First-principles data

## La2Ir3Sn (R-3m, #166)
DFT-r2SCAN results
volume: 20.5 Å3/atom

## SrMg2RuGa (P4/mmm, #123)
DFT-r2SCAN results
heat of formation: -0.20 eV per atom